Simulation summary

- AuGa₄Ru₂ in I4/mmm: PBEsol+DMFT long-time d-shell moment in the paramagnet (maximum over sites) 0.142 μ_B, highest instantaneous on-site magnetic moment of the d electrons 1.458 μ_B, quasiparticle mass enhancement factor m*/m_b 1.141
- AuCoP in P4/nmm: PBEsol+DMFT long-time d-shell moment in the paramagnet (maximum over sites) 0.140 μ_B, highest instantaneous on-site magnetic moment of the d electrons 1.363 μ_B, quasiparticle mass enhancement factor m*/m_b 1.206
- Ge₄Ni₂TiZr in P4mm: PBEsol+DMFT long-time d-shell moment in the paramagnet (maximum over sites) 0.149 μ_B, highest instantaneous on-site magnetic moment of the d electrons 1.625 μ_B, quasiparticle mass enhancement factor m*/m_b 1.226
- Al₂MnTe₄ in I4̄2m: PBEsol+DMFT long-time d-shell moment in the paramagnet (maximum over sites) 4.812 μ_B, highest instantaneous on-site magnetic moment of the d electrons 4.833 μ_B
- C₄Mo₃W in P6̄m2: PBEsol+DMFT long-time d-shell moment in the paramagnet (maximum over sites) 0.064 μ_B, highest instantaneous on-site magnetic moment of the d electrons 1.702 μ_B, quasiparticle mass enhancement factor m*/m_b 1.045
- AgPtTi₄ in P4/mmm: PBEsol+DMFT long-time d-shell moment in the paramagnet (maximum over sites) 0.109 μ_B, highest instantaneous on-site magnetic moment of the d electrons 1.677 μ_B, quasiparticle mass enhancement factor m*/m_b 1.149
- baddeleyite-type TiO2 in P21/c, +3% biaxial strain in the (001) plane: PBEsol+DMFT long-time d-shell moment in the paramagnet (maximum over sites) 0.027 μ_B, highest instantaneous on-site magnetic moment of the d electrons 1.161 μ_B
- dicobalt boride in I4/mcm, -0.8% biaxial strain in the (001) plane: PBEsol+DMFT long-time d-shell moment in the paramagnet (maximum over sites) 0.445 μ_B, highest instantaneous on-site magnetic moment of the d electrons 1.489 μ_B, quasiparticle mass enhancement factor m*/m_b 1.753
- GaNiY in P6₃/mmc: PBEsol+DMFT long-time d-shell moment in the paramagnet (maximum over sites) 0.064 μ_B, highest instantaneous on-site magnetic moment of the d electrons 1.025 μ_B, quasiparticle mass enhancement factor m*/m_b 1.127
- Li₅Ni in P6̄2m: PBEsol+DMFT long-time d-shell moment in the paramagnet (maximum over sites) 0.113 μ_B, highest instantaneous on-site magnetic moment of the d electrons 0.903 μ_B, quasiparticle mass enhancement factor m*/m_b 1.225
- AsGeTe₂Ti₂ in P4̄m2: PBEsol+DMFT long-time d-shell moment in the paramagnet (maximum over sites) 0.101 μ_B, highest instantaneous on-site magnetic moment of the d electrons 1.614 μ_B, quasiparticle mass enhancement factor m*/m_b 1.153
- Ga₄Mn in Im3̄m, -1% biaxial strain in the (111) plane: PBEsol+DMFT long-time d-shell moment in the paramagnet (maximum over sites) 0.642 μ_B, highest instantaneous on-site magnetic moment of the d electrons 1.994 μ_B, quasiparticle mass enhancement factor m*/m_b 1.667
- Ge₄HfTi in Amm2, +2.4% biaxial strain in the (001) plane: PBEsol+DMFT long-time d-shell moment in the paramagnet (maximum over sites) 0.099 μ_B, highest instantaneous on-site magnetic moment of the d electrons 1.631 μ_B, quasiparticle mass enhancement factor m*/m_b 1.074
- CaMoAsO6 in P312, on the lattice of BaMoAsO6: PBEsol+DMFT long-time d-shell moment in the paramagnet (maximum over sites) 0.551 μ_B, highest instantaneous on-site magnetic moment of the d electrons 1.620 μ_B, quasiparticle mass enhancement factor m*/m_b 1.815
- Ca₂CuF₂O₂ in I4/mmm: PBEsol+DMFT long-time d-shell moment in the paramagnet (maximum over sites) 0.778 μ_B, highest instantaneous on-site magnetic moment of the d electrons 0.908 μ_B
- BNbO4 in I-4, on the lattice of BVO4: PBEsol+DMFT long-time d-shell moment in the paramagnet (maximum over sites) 0.000 μ_B, highest instantaneous on-site magnetic moment of the d electrons 1.400 μ_B
- MgMoSe₄ in C2/c: PBEsol+DMFT long-time d-shell moment in the paramagnet (maximum over sites) 0.060 μ_B, highest instantaneous on-site magnetic moment of the d electrons 1.777 μ_B, quasiparticle mass enhancement factor m*/m_b 1.070
- Nb₂Pt₃ in I4/mmm, on the lattice of Hf2Pt3: PBEsol+DMFT long-time d-shell moment in the paramagnet (maximum over sites) 0.197 μ_B, highest instantaneous on-site magnetic moment of the d electrons 1.730 μ_B, quasiparticle mass enhancement factor m*/m_b 1.111
- wolframite nickel(II) tungstate, +1.5% biaxial strain in the (010) plane: PBEsol+DMFT (remark: not the ground state) long-time d-shell moment in the paramagnet (maximum over sites) 1.859 μ_B, highest instantaneous on-site magnetic moment of the d electrons 1.901 μ_B
- LaNi2Ga in R-3m: PBEsol+DMFT long-time d-shell moment in the paramagnet (maximum over sites) 0.064 μ_B, highest instantaneous on-site magnetic moment of the d electrons 1.000 μ_B, quasiparticle mass enhancement factor m*/m_b 1.208
- CaFeMnP₂ in I4̄m2: PBEsol+DMFT long-time d-shell moment in the paramagnet (maximum over sites) 0.609 μ_B, highest instantaneous on-site magnetic moment of the d electrons 1.951 μ_B, quasiparticle mass enhancement factor m*/m_b 1.556
- LiNbRhIn in F-43m: PBEsol+DMFT long-time d-shell moment in the paramagnet (maximum over sites) 0.052 μ_B, highest instantaneous on-site magnetic moment of the d electrons 1.771 μ_B
- W2Mo3 in I4/mmm: PBEsol+DMFT long-time d-shell moment in the paramagnet (maximum over sites) 0.029 μ_B, highest instantaneous on-site magnetic moment of the d electrons 1.731 μ_B, quasiparticle mass enhancement factor m*/m_b 1.058
- Ge₂NiPtSi₂ in R3̄m, -1.2% uniaxial strain along [0001]: PBEsol+DMFT long-time d-shell moment in the paramagnet (maximum over sites) 0.022 μ_B, highest instantaneous on-site magnetic moment of the d electrons 0.988 μ_B, quasiparticle mass enhancement factor m*/m_b 1.057